Computed values

monoclinic Nb10Mo [C2/m], at 4 GPa by PBEsol -> density of states within about 0.4 eV of the Fermi level 1.245 states/eV per atom
trigonal SnPb2Se3 [P-3m1] by MACE-MPA-0 (machine-learned potential) -> volume 29.4 Å³/atom
hexagonal Gd2O3, +1.6% biaxial strain in the (11-20) plane by PBE0 -> largest spin moment on one atom 6.844 μB
BeZnTe2 [P-4m2] by PBEsol -> lowest optical phonon at the zone centre (negative if imaginary) 72.79 cm⁻¹, mean electronic relative permittivity 8.230, long-wavelength refractive index (mean over directions) 2.869